First-principles data

Ir(cyclo[CCHCHCHCH])(C2H4)2 on Ir(100) | optB88-vdW//rev-vdW-DF2 (remark: the same calculation in rev-vdW-DF2 missed its lab check; an adsorbate's ring lies on the surface, and has nearly left its metal) | formation energy relative to Ir(s), CH4(g) and H2(g) 6.49 eV
reaction of Hf(CH3O)3I with HI to form Hf(CH3O)2I2 and CH3OH in the gas phase | transition-state theory with Eckart tunneling on ωB97M-V//ωB97X-D3(BJ) (remark: this method missed its lab check on rates) | log₁₀ of the rate coefficient in cm³ molecule⁻¹ s⁻¹ at 100 °C in the high-pressure limit -14.6 | log₁₀ of the rate coefficient in cm³ molecule⁻¹ s⁻¹ at 200 °C in the high-pressure limit -14.4 | log₁₀ of the rate coefficient in cm³ molecule⁻¹ s⁻¹ at 300 °C in the high-pressure limit -14.3 | log₁₀ of the rate coefficient in cm³ molecule⁻¹ s⁻¹ at 400 °C in the high-pressure limit -14.2
N adsorbed on clean Rh(100), coverage 13.9 nm⁻², reaction 1/2 N2(g) → N(surface), 1.15 nm² cell | RPBE//r2SCAN+rVV10 (remark: r2SCAN+rVV10 missed its lab check; a rebuilt layer, which a real surface needn't reach; r2SCAN+rVV10's magnetism here may be an artefact) | cumulative average reaction energy up to this coverage, starting from zero 0.59 eV | average reaction energy from 10.5 per nm² to this coverage 1.34 eV
non-crystalline In–Ga–Zn oxide with [In]:[Ga]:[Zn] = 2:3:1, Ga atom (bonded to 4 O at 1.84 to 1.91 Å), defect-free, quenched sample 7 | r²SCAN (remark: such values missed their lab check; a learned potential made the glass; the sign means little, as η is near 1) | ⁷¹Ga quadrupolar coupling constant C_Q -17.9 MHz | electric-field-gradient (EFG) asymmetry η 0.90
vacuum-separated Hf0.5Zr0.5O2 (101) slab containing 8 cation planes and constructed from the non-centrosymmetric orthorhombic structure (space group Pca2_1), polar axis c, Hf and Zr in alternate planes, with 2 × (O replaced by 2 F) on each face per 37 Å² cell | r2SCAN+rVV10 (remark: not checked against measurements; it may have no barrier to the lower form; only metastable) | cation interlayer distance d_1,2, counted from the positive polar face 1.872 angstrom | cation interlayer distance d_2,3, counted from the positive polar face 1.751 angstrom
substitutional H on an O site in amorphous indium tin oxide (In/Sn = 5/1), mean over sites | r²SCAN (remark: a learned potential made the glass; not checked against measurements; in r2SCAN it would probably ionise first at some sites) | Ea,min of the single hop from H on metal to hydroxyl, q = +1 1.15 eV
Ru(dmpd)2 adsorbed on Ru(0001) precovered with 7.5 CO per nm², 1.59 nm² cell, dmpd: 2,4-dimethylpentadienyl | r2SCAN+rVV10//rev-vdW-DF2 (remark: the same calculation in rev-vdW-DF2 missed its lab check on clean surfaces) | adsorption energy ΔE_ads (exothermic negative) -1.97 eV | change in adsorption energy relative to the clean surface (positive = weaker binding) -0.02 eV
unpassivated (001) face of β-Mo2N, ordered monolayer of the thiol C8H18S (R-SH → RS* + ½ H2, R = octyl), 5.54 molecules per nm², 1 per cell | rev-vdW-DF2 (remark: not checked against measurements; r2SCAN+rVV10's magnetism here may be an artefact) | work function of the unfunctionalized surface 4.14 eV